Calculated properties

Within OFR2, a neutral vacancy on the sulfur sublattice (site 2 of 3) in Pb8S5Se3 (P-1) (32-atom cell) is found to have a theoretical energy gap between occupied and unoccupied states of 0.066 eV. A substitutional lead impurity at the copper site (site 1 of 2) in orthorhombic Cu3AsS4 (1 in 12) was studied in HSE, where its theoretical energy gap between occupied and unoccupied states equals 0.000 eV. A substitutional potassium impurity at the barium site (next to 4 Cl and 2 Si) in Ba4SiCl4 (C2/m) (1 in 12) was studied in GGA-PBEsol, where its theoretical energy gap between occupied and unoccupied states equals 0.000 eV and its theoretical largest spacing between adjacent energy levels near the Fermi level equals 0.357 eV. Within GGA-PBEsol, Ru substituting for Sc in wolframite-type ScTaO4 (P2/c) (1 in 4) is found to have a theoretical energy gap between occupied and unoccupied states of 0.040 eV. A substitutional lanthanum impurity at the titanium site in c-titanium(IV) sulfide (1 in 16) was studied in DFT-LDA, where its theoretical energy gap between occupied and unoccupied states equals 0.000 eV. Bi substituting for Te (site 2 of 2) in Cd4STe3 (Amm2) (1 in 12) was studied in HSE (remark: doubtful: a missing or small moment may come from starting with too little spin, or none), where its theoretical energy gap between occupied and unoccupied states equals 0.000 eV. Within HSE, a substitutional lead impurity at the gold site in K5AuO2Te (P4/mmm) (1 in 4) is found to have a theoretical energy gap between occupied and unoccupied states of 1.071 eV, a total magnetic moment per cell of 1 μ_B and a maximum spin magnetic moment on a single atom of 0.064 μ_B. A substitutional nickel impurity at the gallium site in zinc-blende gallium antimonide (F-43m) (1 in 16) was studied in DFT-LDA (remark: doubtful: the moment doesn't fit the electron count, so bands are partly filled on this k-mesh), where its theoretical energy gap between occupied and unoccupied states equals 0.000 eV. Cd substituting for Cu in CuF3 (R-3c) (1 in 8) was studied in r²SCAN, where its theoretical energy gap between occupied and unoccupied states equals 0.000 eV. A neutral vacancy on the boron sublattice (next to 4 P) in Al3B3P4As2 (P3m1) (48-atom cell) was studied in r2SCAN+D3(BJ), where its theoretical energy gap between occupied and unoccupied states equals 0.000 eV. A substitutional tellurium impurity at the antimony site (site 1 of 2) in Zn2Sn2AsSb3 (C2) (1 in 12) was studied in GGA-PBEsol, where its theoretical energy gap between occupied and unoccupied states equals 0.000 eV. Within GGA-PBEsol, a substitutional germanium impurity at the arsenic site (next to 2 Al and 2 Ga) in Ga3AlAs2Sb2 (Amm2) (25% Ge) is found to have a theoretical energy gap between occupied and unoccupied states of 0.000 eV. Within MS0, Hg substituting for Al in RuAl2 (I4/mmm) (10% Hg) is found to have a theoretical energy gap between occupied and unoccupied states of 0.000 eV. Te substituting for Sn in rock-salt SnSe (Fm-3m) (1 in 16) was studied in N12, where its theoretical energy gap between occupied and unoccupied states equals 0.000 eV. Within HSE, a neutral native tin interstitial in BaSn2O3 (C2) (36-atom cell) is found to have a theoretical energy gap between occupied and unoccupied states of 0.781 eV. Ag3SbS2Se2 (C2) was studied in HSE, where its theoretical energy gap between occupied and unoccupied states equals 0.905 eV. A substitutional germanium impurity at the gallium site in In3GaAs4 (P3m1) (1 in 4) was studied in DFT-LDA (remark: doubtful: the moment doesn't fit the electron count, so bands are partly filled on this k-mesh), where its theoretical energy gap between occupied and unoccupied states equals 0.000 eV. A substitutional rhodium impurity at the aluminum site in chalcopyrite silver aluminum disulfide (1 in 8) was studied in HISS, where its theoretical energy gap between occupied and unoccupied states equals 0.000 eV, its total magnetic moment per cell equals 2 μ_B and its maximum spin magnetic moment on a single atom equals 1.516 μ_B. A substitutional selenium impurity at the iodine site (site 1 of 2) in RbKPb2I6 (R3) (1 in 18) was studied in CAM-B3LYP, where its theoretical energy gap between occupied and unoccupied states equals 3.646 eV and its maximum spin magnetic moment on a single atom equals 0.743 μ_B. Within DD-RSH-CAM, LiSrCuF6 (P312) is found to have a theoretical energy gap between occupied and unoccupied states of 9.537 eV and a maximum spin magnetic moment on a single atom of 1.619 μ_B. Within HSE, a neutral Tl-on-Na antisite (site 2 of 2) in Na2AgTlF6 (R3) (30-atom cell) is found to have a theoretical energy gap between occupied and unoccupied states of 3.152 eV. A substitutional sulfur impurity at the phosphorus site (site 2 of 5) in In5AlP5Sb (P3m1) (1 in 15) was studied in GGA-PBEsol, where its theoretical energy gap between occupied and unoccupied states equals 0.000 eV. A substitutional phosphorus impurity at the magnesium site in post-perovskite magnesium metagermanate (1 in 6) was studied in B1WC, where its theoretical energy gap between occupied and unoccupied states equals 1.149 eV, its total magnetic moment per cell equals 0.999 μ_B and its maximum spin magnetic moment on a single atom equals 0.345 μ_B. Within r²SCAN, a neutral native tin interstitial in Pb4Cd3SnSe8 (Pm) (32-atom cell) (remark: doubtful: a label or description may not fit the structure that was computed) is found to have a theoretical energy gap between occupied and unoccupied states of 0.000 eV.